- cubic KOsCa₂O₆ in Fm-3m, #225: rVV10 density of states within about 0.2 eV of the Fermi level 0.467 states/eV per atom, spin polarisation near the Fermi level 25.58 %, largest spin moment on one atom 0.187 μB
- cubic PdPt₃ in Pm-3m, #221: WC density of states within about 0.2 eV of the Fermi level 1.732 states/eV per atom, mean Fermi velocity 3.230 10⁵ m/s